DFT results

compound	system	method	remark	parent-crystal ΔE vs. bulk monoclinic (P21/c) [meV per cation]
freestanding (100)-oriented tetragonal Hf₀.₅Zr₀.₅O₂ (P42/nmc) thin film with a thickness of 8 cation layers	indexed with a = 3.6 Å, b = 3.6 Å, c = 5.2 Å, alternating Hf/Zr layers, coverage of 1 NH₃ per 37 Å² surface cell on each side	one-shot HSE06 on r²SCAN+rVV10 orbitals and geometries	not checked against measurements	125.5